DFT results

Ni$_3$Sb$_2$As$_2$ in P2$_1$/c was studied in PBEsol+DMFT, where its theoretical bandgap equals 0.00 eV. Within PBEsol, PbB2O3F2 in P31m (remark: doubtful: it includes the strain energy of another functional's geometry) is found to have an enthalpy of formation of -2.47 eV per atom.